We ran DFT-HSE06 on Pca2₁ Hf₀.₅Zr₀.₅O₂ with Y on 12.5% and Ta on 12.5% of the cation sites (unstressed, one Hf₁₂Zr₁₂Y₄Ta₄O₆₄ special quasi-random structure, single-domain, long axis labelled 1, positive 3 along the polarization relative to the fluorite parent phase) (remark: not checked against measurements) and found that its elastic modulus C44 is 89 GPa, its elastic modulus C55 is 76 GPa and its elastic modulus C66 is 119 GPa.

We ran ωB97M-V//ωB97X-D3(BJ) on the dissociative attachment process e + AsClBr → Br⁻ + AsCl in the gas phase (remark: not checked against measurements) and found that its 0 K thermochemical limit for the reaction is -0.69 eV.

When sulfur at the oxygen position (SO) in bixbyite In₂O₃ (M_tot = 1 μ_B at q = +1, M_tot = 0 μ_B at q = 0) is calculated with DD-r²SCAN (remark: one charge is never the lowest (negative U); the host also self-traps holes; such barriers missed their lab check, and real ones can be far lower), the Marcus barrier for hole capture in charge state 0 is 0.02 eV.

When the reaction SiHCl3(g) → SiHCl2* + Cl* (dissociative adsorption) at two top atoms that surface each other across a trough (bare Si and bare Si) on otherwise H-covered Si(110) (1.25 nm² cell) is calculated with rev-vdW-DF2//r²SCAN+rVV10 (remark: r2SCAN+rVV10 missed its lab check on barriers), the surface reaction barrier from the adsorbed reactant, E_act is 0.13 eV, the apparent activation energy (TS relative to the separated reactants) is -0.17 eV, the barrier for the reverse reaction is 2.06 eV and the overall kinetic barrier (largest cumulative energy climb between any state and a later one) is 0.13 eV.

When the reaction O-H* + MoO2(acac)2 → O-MoO2(acac)* + Hacac (MoO2(acac)2 = bis(acetylacetonato)dioxomolybdenum) on amorphous TiO₂ surface with an OH density of 4.1 nm⁻² (1.46 nm² slab cell, gas phase at 10 Pa) is calculated with transition-state theory on r²SCAN+rVV10 (remark: this method missed its lab check on sticking probabilities; a lower path may exist; a lower, reacted state exists; one patch of a glass that a learned potential made; the saddle may be that of another motion; with estimated vibrations), the base-10 logarithm of the per-site net rate in s⁻¹ at 150 °C, assuming no competing reactions is 2.5, the base-10 logarithm of the per-site net rate in s⁻¹ at 250 °C, assuming no competing reactions is 3.8, the base-10 logarithm of the per-site net rate in s⁻¹ at 350 °C, assuming no competing reactions is 3.0 and the base-10 logarithm of the per-site net rate in s⁻¹ at 450 °C, assuming no competing reactions is 2.1.

When polar orthorhombic (Pca21) ZrO2 with In on 12.5% of the cation sites and Ta on 12.5% of the cation sites (stress-free, one quasi-random Zr24In4Ta4O64 cell) is calculated with r²SCAN+rVV10 (remark: not checked against measurements), the arithmetic mean of the Voigt and Reuss bulk moduli is 192 GPa and the arithmetic mean of the Voigt and Reuss shear moduli is 103 GPa.

We ran transition-state theory on rev-vdW-DF2//r²SCAN+rVV10 on the reaction O-H* + RuCpEt(CO)2 → O-RuEt(CO)2* + CpH (RuCpEt(CO)2 = dicarbonyl(cyclopentadienyl)(ethyl)ruthenium) on amorphous HfO2 with 6.7 OH per nm² (1.19 nm² cell, gas at 10 Pa) (remark: this method missed its lab check on sticking probabilities; a higher saddle may lie on the way; one patch of a glass that a learned potential made) and found that its base-10 logarithm of the per-site net rate in s⁻¹ at 150 °C, assuming no competing reactions is -7.9, its base-10 logarithm of the per-site net rate in s⁻¹ at 250 °C, assuming no competing reactions is -6.8, its base-10 logarithm of the per-site net rate in s⁻¹ at 350 °C, assuming no competing reactions is -6.0 and its base-10 logarithm of the per-site net rate in s⁻¹ at 450 °C, assuming no competing reactions is -5.4.

We ran HSE06 on r²SCAN geometries on an O atom (bonded to 2 In and 1 Ga; to 3 In and 1 Ga without the defect; 3.25 Å from the defect) at interstitial H (charge +1; as a hydroxyl; nearest metals In at 2.6 Å, In at 2.7 Å, Ga at 3.0 Å, Ga at 3.0 Å and Zn at 3.4 Å) in amorphous InGaZnO4 (remark: such values missed their lab check; a learned potential made the glass) and found that its ¹⁷O QCC (C_Q) is 5.02 MHz.

When Cl₂* dissociation into 2 Cl* on the Si-terminated IrSi(011) surface (lattice parameters b < a < c) is calculated with RPBE//rev-vdW-DF2 (remark: no saddle, as the path falls straight to the products; a reactant or product has no intact minimum), the maximum energy along the proposed reaction path, relative to the gas-phase reactant is -0.79 eV.

When HCl adsorbed on α-quartz SiO2(10-10) with 7.6 vicinal silanols per nm² (molecular adsorption, coverage 0.76 nm⁻²) is calculated with HSE06-D3//r²SCAN+rVV10 (remark: the same calculation in r2SCAN+rVV10 missed its lab check), the ΔE_ads (negative means binding) is -0.41 eV.

We ran DD-RSH-CAM on chlorine at the sulfur position (ClS) in 2H-WS₂ (remark: a charge may not be stable; this method missed its lab check) and found that its acceptor level (-1/0) above Ev is 1.57 eV and its acceptor level (-1/0) below Ec is 0.05 eV.

When Zn and Sn co-doped wurtzite GaN (8.33% and 8.33% of cation sites, respectively) (no applied stress, one SQS realization with cell contents Ga₄₀Zn₄Sn₄N₄₈) is calculated with DFT-PBEsol (remark: not checked against measurements), the longitudinal bulk acoustic wave velocity along the c axis, open circuit is 7.55 km/s.

We ran r²SCAN+rVV10 on SiCl4 adsorbed on β-Si3N4(0001) with 6.0 Si-H and 6.0 NH per nm² (coverage 0.67 per nm², intact) (remark: not checked against measurements) and found that its ΔE_ads (negative means binding) is -0.38 eV.

We ran scalar-relativistic r²SCAN on an isolated neutral Br–Os atom pair (lowest-energy spin-unrestricted solution found) and found that its net number of unpaired electrons at 0.35 Å is 1, its net number of unpaired electrons at 0.4 Å is 1, its net number of unpaired electrons at 0.45 Å is 1, its net number of unpaired electrons at 0.5 Å is 1, its net number of unpaired electrons at 0.6 Å is 1 and its net number of unpaired electrons at 0.7 Å is 1.

When the etch step (*Ge)Ge(OH)3 + H2O(g) + H2O(g) → *GeH + Ge(OH)4(g) + H2O(g) (H2O breaking the last Ge-Ge back bond, with a second H2O as the proton's relay; once the site has reacted with 2 H2O) on Si₀.₅Ge₀.₅(100)-(2×1) with its dimer atoms each bearing one H (cell area 1.22 nm²) is calculated with r²SCAN+rVV10 (remark: one random arrangement of the alloy), the ν_imag of the transition state (lower bound) is 40 cm^-1.

We ran RPBE//PBE0-D3(BJ) on the gas-phase reaction Sc(Me-amd)Cp2 → Sc(CH3)Cp2 + CH3NCNCH3 (Me-amd: N,N'-dimethylacetamidinate) (remark: not checked against measurements) and found that its heat of reaction, ΔH, at 298 K is 206.7 kJ mol⁻¹.

When the vacancy-oxygen pair (VGa–ON) in GaN (charge 0, spin 1, about Cs symmetry, nucleus: Ga with 4 N at 1.92 to 1.95 Å, 1.92 Å from the atom with the most spin, mean of 2 alike, the lower in isotropic coupling's size of 2 such) is calculated with DFT-HSE06 (remark: the ground state is unsure; the isotropic part lacks core polarization), the ⁶⁹Ga isotropic hyperfine coupling is -50.6 MHz and the axial hyperfine coupling constant b of ⁶⁹Ga (with A∥ = a + 2b) is 0.40 MHz.

When one impact of a neutral 25 eV Ar atom on initially bare Cu(111), after adding 9.1 Cl per nm² (incident along the normal, on a line that passes 0.30 Å from Cu 0.5 Å below the top and 1.30 Å from Cu 2.5 Å below the top, slab at 0 K, at the moment of the greatest force on the projectile) is calculated with r²SCAN molecular dynamics (remark: one trajectory, not a mean), the net force on the projectile is 67.6 eV/Å, the separation between the projectile and its nearest Cu neighbour is 1.39 Å, the vertical distance of the projectile below the host's top atom (negative above it) is -0.73 Å and the kinetic energy E_kin of the bombarding particle is 2.46 eV.

We ran a mean-field microkinetic model on rev-vdW-DF2 (worse than guessing on published processes) on CoSi₂-on-CoSi₂(111) thermal ALD (Si termination, Co(iPr-dad)2 precursor, then SiH₂Cl₂ reactant) (doses: 10 Pa for 2 s then 100 Pa for 10 s, with 5 s purges, iPr-dad: 1,4-diisopropyl-1,4-diazabutadiene) (remark: this model missed its lab check; growth from the precursor alone may be false; the model has no sink for the precursor's carbon, so any that stays limits growth; some by-products' volatility is assumed; no growth of CoSi2, with solid Si3N4 favoured; that may be false, as this functional puts deposition too far uphill) and found that its net Co deposition per ALD cycle at 300 °C is 0.00 atoms/nm², its net Si deposition per ALD cycle at 300 °C is 0.00 atoms/nm², its net Co deposition per ALD cycle at 400 °C is 0.00 atoms/nm² and its net Si deposition per ALD cycle at 400 °C is 0.00 atoms/nm².

When arsenic substituting for carbon at a (0001) quadruple Shockley-type stacking fault, (4,4) in Zhdanov notation, in SiC [P6₃mc] (4H stacking, Zhdanov indices ordered towards the Si face, total charge +1 e) is calculated with r²SCAN (VASP) (remark: not checked against measurements; uncertain by about 0.01 eV from the potential step across the fault), the energy change on moving the guest from a bulk cubic site on its lower-energy side of the polar fault to the site nearest the fault plane (negative if bound) is 0.129 eV and the energy change on moving the guest from a bulk cubic site on its lower-energy side of the polar fault to the lowest-energy site near the fault (negative if bound) is 0.106 eV.

When the gas-phase Cl-loss channel [LaHCl₂]⁺ → [LaHCl]⁺ + Cl is calculated with ωB97M-V//ωB97X-D3(BJ) (remark: not checked against measurements), the E_diss at 0 K is 2.32 eV.

When the elementary step CHNCHC* → CCHNC* + H* at the Co/Si-terminated (100) surface of CoSi is calculated with harmonic transition-state theory on optB88-vdW//rev-vdW-DF2 (remark: the same calculation in rev-vdW-DF2 missed its lab check on barriers), the log10 of the rate constant of the forward reaction in s⁻¹ at 200 °C is 4.2, the log10 of the rate constant of the forward reaction in s⁻¹ at 300 °C is 5.9, the log10 of the rate constant of the forward reaction in s⁻¹ at 400 °C is 7.1 and the log10 of the backward rate constant in site⁻¹ s⁻¹ at 300 °C and unit coverages is 8.5.

When SiH₂I₂ adsorbed on the Si-terminated NbSi₂(10-12) surface is calculated with detailed balance with unit sticking on rev-vdW-DF2 (remark: this method missed its lab check on binding energies; an adsorbate has partly split; some starts fell apart, so it may be short-lived), the log10 of the desorption rate constant in s⁻¹ at 200 °C is 0.8, the log10 of the desorption rate constant in s⁻¹ at 300 °C is 3.5 and the log10 of the desorption rate constant in s⁻¹ at 400 °C is 5.4.

When a C atom (bonded to O and 2 C, and to Ni of the surface) of intact adsorbed acetone on bare, unpassivated (110) NiAl (at a coverage of 1.08/nm²) is calculated with r²SCAN on r²SCAN+rVV10 geometries, the ground-state Bader charge of C is 0.26 e, the final-state partial charge on C from Bader analysis, including the charge of the core hole is -0.58 e and the core-hole-induced increase in the adsorbate's Bader electron count (overestimates CT) is 0.77.